First-principles data

DFT-LDA gives the (001) surface of Bi2O2Se (C2/c, monoclinic) (11.5-Å-thick slab) a surface formation energy of 0.65 J/m^2.
HSE06 hybrid DFT predicts that the (10-10) surface of MgCuP (P-62m, hexagonal) (21.7-Å-thick slab) (remark: doubtful: it includes the strain energy of another functional's geometry) has a surface formation energy of 1.08 J/m^2.
MACE-MPA-0 (machine-learned potential) gives the (100) surface of InGaAl2P4 (I-42m, tetragonal) (13.9-Å-thick slab) a surface formation energy of 1.01 J/m^2.
MACE-MPA-0 (machine-learned potential) gives the (10-10) surface of Fe2Co2PtNi (P-3m1, trigonal) (7.0-Å-thick slab) (remark: doubtful: the cells may differ in a second way, such as a distortion that only some of them made, so their differences needn't come from the stated change) a surface formation energy of 1.83 J/m^2.
HISS predicts that the (010) surface of Y4Co4Ga (C2/m, monoclinic) (4.0-Å-thick slab) (remark: doubtful: it includes the strain energy of another functional's geometry) has a surface formation energy of 1.19 J/m^2.
r2SCAN meta-GGA gives the (100) surface of Nb6VPt (I4/mmm, tetragonal) (4.6-Å-thick slab) a surface formation energy of 2.27 J/m^2.
MEAM (force field) predicts that the (11-20) surface of MnFe2Ni (P3m1, trigonal) (3.7-Å-thick slab) has a surface formation energy of 2.06 J/m^2.
HISS predicts that the (001) surface of scheelite-type BaMoO4 (I41/a) (9.5 Å film) (remark: doubtful: it includes the strain energy of another functional's geometry) has a surface formation energy of 0.39 J/m^2.
HSE03 gives the (11-20) surface of TaWN2 (P3m1, trigonal) (4.5-Å-thick slab) (remark: doubtful: it includes the strain energy of another functional's geometry) a surface formation energy of 1.31 J/m^2.
r2SCAN+SOC predicts that the (010) surface of AgAuCuSn (P2_1/m, monoclinic) (9.0-Å-thick slab) (remark: doubtful: it includes the strain energy of another functional's geometry) has a surface formation energy of 0.86 J/m^2.
PET-OMAD-S (machine-learned potential) gives the (001) surface of AgAl3 (Pmmn, orthorhombic) (11.1-Å-thick slab) a surface formation energy of 1.06 J/m^2.
r2SCAN meta-GGA gives the (001) surface of LaRhGe (C2/m, monoclinic) (10.4-Å-thick slab) a surface formation energy of 0.86 J/m^2.
HSE06 hybrid DFT predicts that the (010) surface of CdHg4SSe4 (Imm2, orthorhombic) (6.5-Å-thick slab) (remark: doubtful: it includes the strain energy of another functional's geometry) has a surface formation energy of 0.22 J/m^2.
r2SCAN+SOC predicts that the (10-10) surface of Zr2Ta3Ir (P63/mmc) (14.3 Å film) has a surface formation energy of 2.53 J/m^2.
HSE06 hybrid DFT predicts that the (110) surface of SnSe (I4/m) (12.1 Å film) has a surface formation energy of 0.06 J/m^2.
SevenNet-l3i5 (machine-learned potential) gives the (10-11) surface of BaGa2Ge2 (P-3m1) (6.7 Å film) a surface formation energy of 0.34 J/m^2.
AM05 gives the (100) surface of TiNb7 (I4/mmm, tetragonal) (6.9-Å-thick slab) (remark: doubtful: it includes the strain energy of another functional's geometry) a surface formation energy of 2.37 J/m^2.
PET-OMat-S (machine-learned potential) gives the (100) surface of GeSc2Te4 (I-4m2, tetragonal) (11.6-Å-thick slab) a surface formation energy of 0.15 J/m^2.
TM predicts that the (100) surface of CaAg2Ge2 (I4/mmm, tetragonal) (4.3-Å-thick slab) (remark: doubtful: it includes the strain energy of another functional's geometry) has a surface formation energy of 1.11 J/m^2.
MACE-MPA-0 (machine-learned potential) predicts that the (110) surface of MgTiAuAg (F-43m, cubic) (11.4-Å-thick slab) has a surface formation energy of 1.11 J/m^2.
HSE12 gives the (001) surface of Ni4CuSe8 (F-43m, cubic) (14.8-Å-thick slab) (remark: doubtful: it includes the strain energy of another functional's geometry) a surface formation energy of 0.27 J/m^2.
PET-OMAD-S (machine-learned potential) gives the (10-10) surface of HfPdIn (P-62m) (19.7 Å film) a surface formation energy of 1.69 J/m^2.
DFT (PBEsol) gives the (11-20) surface of Ta3W2Mo (P3m1, trigonal) (9.1-Å-thick slab) a surface formation energy of 2.99 J/m^2.
rigid-ion Morse (force field) gives the (001) surface of Fe2GeO5 (Cmcm, orthorhombic) (14.2-Å-thick slab) a surface formation energy of 2.31 J/m^2.
HSE06 hybrid DFT predicts that the (100) surface of TiNi3Al4 (I4/mmm, tetragonal) (5.8-Å-thick slab) (remark: doubtful: it includes the strain energy of another functional's geometry) has a surface formation energy of 1.81 J/m^2.
DFT (PBEsol) predicts that the (10-11) surface of Y3Co2 (P-3m1, trigonal) (9.8-Å-thick slab) has a surface formation energy of 1.19 J/m^2.
PET-MAD-S 1.6 (machine-learned potential) gives the (010) surface of IrSnTe4 (C2/m, monoclinic) (4.1-Å-thick slab) a surface formation energy of 0.47 J/m^2.
r2SCAN meta-GGA predicts that the (010) surface of VHf3NbC5 (Imm2, orthorhombic) (4.5-Å-thick slab) has a surface formation energy of 1.79 J/m^2.
PET-OMat-S (machine-learned potential) predicts that the (010) surface of IrNi5 (Cm) (7.6 Å film) has a surface formation energy of 2.38 J/m^2.
HSE06 hybrid DFT gives the (100) surface of Ag4Al5 (I4/mmm, tetragonal) (17.1-Å-thick slab) (remark: doubtful: it includes the strain energy of another functional's geometry) a surface formation energy of 0.81 J/m^2.
HSE06 hybrid DFT gives the (010) surface of Hf2Co4Ga3 (C2/m, monoclinic) (8.6-Å-thick slab) (remark: doubtful: it includes the strain energy of another functional's geometry) a surface formation energy of 1.71 J/m^2.
HSE06 hybrid DFT predicts that the (110) surface of NbMo2Pt (Ama2, orthorhombic) (6.1-Å-thick slab) (remark: doubtful: it includes the strain energy of another functional's geometry) has a surface formation energy of 2.85 J/m^2.